When a neutral Sc vacancy in ScTiSnN [P-3m1] (32-atom cell, from the pure elements) is calculated with SevenNet-0 (machine-learned potential), the formation energy is 2.77 eV. We ran mBEEF on a neutral Nb-on-Hf antisite in NbHf2C3 [I4/mmm] (30-atom cell, chemical potentials of the pure elements) (remark: doubtful: it includes the strain energy of another functional's geometry) and found that its formation energy is 1.01 eV. When a neutral vacant Se site (site 3 of 3) in W2SSe3 [Imm2] (24-atom cell, chemical potentials of the pure elements) is calculated with MACE-MPA-0 (machine-learned potential) (remark: doubtful: it includes the strain energy of another functional's geometry), the formation energy is 2.29 eV. We ran r2SCAN meta-GGA on a neutral vacant Ru site (site 1 of 3) in Ga4CoRu3La2 [P-4m2] (30-atom cell, chemical potentials of the pure elements) and found that its formation energy is 0.42 eV. When a neutral vacant Se site (site 1 of 2) in Y6GeP2Se3 [P-1] (36-atom cell, chemical potentials of the pure elements) is calculated with r2SCAN+rVV10, the formation energy is 4.83 eV. When a neutral Mg self-interstitial in ScMg7 [Fm-3m] (64-atom simulation cell, Sc-rich chemical potentials) is calculated with r2SCAN-L (remark: doubtful: it includes the strain energy of another functional's geometry), the formation energy is 1.42 eV. We ran DFT (PBEsol) on neutral Li at an interstitial site in Zn3CdS3Se [Amm2] (32-atom cell, chemical potentials of the pure elements) and found that its formation energy is 0.32 eV. We ran MS0 on a neutral B interstitial in Zr3N [R-3c] (32-atom cell, N-rich) (remark: doubtful: it includes the strain energy of another functional's geometry) and found that its formation energy is -0.53 eV. We ran MACE-MPA-0 (machine-learned potential) on a neutral Sn-on-Ag antisite (site 4 of 6) in Ag15InSn4 [P4/mmm] (40-atom cell, from the pure elements) and found that its formation energy is 0.46 eV. When a neutral Ag-on-Se antisite in silver aluminum selenide [P-4m2] (32-atom cell, chemical potentials of the pure elements) is calculated with r2SCAN+D3(BJ)-ATM, the formation energy is 3.75 eV. When a neutral vacant P site in Pa3P4 [I-43d] (28-atom simulation cell, Pa-rich chemical potentials) is calculated with r2SCAN meta-GGA, the formation energy is 0.81 eV. When a neutral vacant Sc site in TiScO [P4/nmm] (24-atom cell, chemical potentials of the pure elements) is calculated with r2SCAN meta-GGA, the formation energy is 1.23 eV. We ran r2SCAN meta-GGA on a neutral Si vacancy (site 3 of 3) in NbWSi3C5 [P3m1] (40-atom cell, from the pure elements) and found that its formation energy is 5.88 eV. We ran r2SCAN+rVV10 on a neutral vacant Ti site in Ti2Ca2BaH14 [I4/mmm] (38-atom cell, chemical potentials of the pure elements) and found that its formation energy is 5.36 eV. When a neutral Hf-on-Nb antisite in NbHf2TiC4 [R3m] (32-atom cell, chemical potentials of the pure elements) is calculated with DFT (PBEsol), the formation energy is -0.62 eV. When a neutral vacant Li site (site 2 of 2) in ZrLi2Cs2Se4 [C222] (36-atom cell, chemical potentials of the pure elements) is calculated with HSE06 hybrid DFT (remark: doubtful: it includes the strain energy of another functional's geometry), the formation energy is 3.60 eV.